DFT results

otherwise H-covered Si(110), those unreacted Si-H bonds that were held in place (8 per cell) around the step Ge2H6(g) → GeH3* + GeH3* (at two bonded surface atoms (bare Si and bare Ge)), 1.3 nm² cell
functional: finite-field PBEsol
remark: not checked against measurements; each bond is taken as a local mode
summed IR stretch intensity (before the step, E ⊥ surface): 57 km/mol

hydroxyl-covered (0001) face of alpha-Al₂O₃ with 15.3 bridged OH groups/nm², those unreacted O-H bonds that were held in place (19 per cell) around the step O-MoCl4* + H2O → O-MoCl3(OH)* + HCl (earlier: MoCl5 binds at O-H and loses Cl as HCl), cell area 1.4 nm²
functional: finite-field PBEsol
remark: not checked against measurements; the product may have lower forms; each bond is taken as a local mode
integrated molar absorption coefficient summed over their IR stretching bands (after the step, field normal to the surface): 316 km/mol

α-cristobalite SiO2(101) with 4.9 single silanols per nm², those unreacted O-H bonds that were held in place (4 per cell) around the step O-H* + HfCp2Me2 → O-Hf(C5H5)2Me* + CH4, 1.6 nm² cell
functional: finite-field PBEsol
remark: not checked against measurements; each bond is taken as a local mode
summed IR stretch intensity (before the step, E ⊥ surface): 24 km/mol

hydroxylated (1̄11) face of monoclinic-phase HfO₂ with singly coordinated OH at 2.3 nm⁻² and bridging OH at 2.3 nm⁻², those unreacted O-H bonds that were held in place (4 per cell) around the step O-H* + HfCp2Cl2 → O-Hf(C5H5)2Cl* + HCl, cell area 1.3 nm²
functional: finite-field PBEsol
remark: not checked against measurements; other bonds also changed, which the equation doesn't show; the product may have lower forms; each bond is taken as a local mode
integrated molar absorption coefficient summed over their IR stretching bands (after the step, field normal to the surface): 35 km/mol